DFT results

formula & symmetry & theory & remark & result \\
\hline
LaPdAs & P6$_{3}$/mmc, #194 & HSE06 + spin-orbit coupling & - & undoped Seebeck coefficient at 300 K -9 uV/K; undoped Seebeck coefficient at 900 K 5 uV/K \\
SbS & P$\bar{3}$m1, #164 & r2SCAN + spin-orbit coupling & The undoped crystal's own electrons and holes change the coefficient by 10 μV/K or more up to 10²⁰ per cm³ at 300 K, up to 10²⁰ at 600 K and up to 10²⁰ at 900 K, and the second set's often at heavier doping and lower temperature too. Those values, of which some even have their sign reversed, hang on the gap, and on giving electrons and holes the same relaxation time. r2SCAN usually makes a gap too narrow. HSE06 gives these bands a gap of 0.05 eV & S$_{c}$ (undoped, 300 K) 46 uV/K; S$_{c}$ (undoped, 600 K) 3 uV/K; S$_{c}$ (undoped, 900 K) -114 uV/K \\